Computed values

1. cubic Mg₂GeTe₄ (Fd3̄m): r2SCAN+rVV10 shear modulus 14 GPa, Young's modulus 38 GPa
2. KZr2S3 (P-3m1): r²SCAN shear modulus 42 GPa, Young's modulus 107 GPa
3. CaNiAs2 (Cmcm): r²SCAN shear modulus 31 GPa, Young's modulus 83 GPa
4. orthorhombic TaYC₂ (Pnma): r²SCAN shear modulus 106 GPa, Young's modulus 268 GPa
5. neodymium orthoferrite perovskite: r2SCAN+U shear modulus 86 GPa, Young's modulus 222 GPa
6. KAgTeS3 (P21/c): r2SCAN+rVV10 shear modulus 11 GPa, Young's modulus 29 GPa
7. triclinic HgPt₆Pd₂BaSi₈ (P1): r²SCAN shear modulus 52 GPa, Young's modulus 138 GPa
8. rhombohedral AlBiF₆ (R3̄): r²SCAN shear modulus 19 GPa, Young's modulus 53 GPa